We ran transition-state theory on r²SCAN+rVV10 on SiH4 adsorbed on amorphous Al2O3 with 7.2 OH per nm² (1.11 nm² cell, gas at 10 Pa) (remark: not checked against measurements; includes a surface proton's move; one patch of a glass that a learned potential made; the slab has a lower form) and found that its log10 θ_mol,eq (fractional, non-reactive) at 250 °C is -6.9. When a free-standing Hf0.5Zr0.5O2 slab (parent phase: polar orthorhombic Pca21, orientation: (110), cation layers: 8) ([001] polar axis, Hf and Zr on alternating atomic planes, HF adsorbed on both surfaces at 3 per 37 Å² each) is calculated with r²SCAN+rVV10 (remark: the same calculation in HSE06 missed its lab check; sensitive to the arrangement of H; the k-mesh can miss a band edge), the bulk-referenced ionization potential (average of the two surfaces) is 7.91 eV.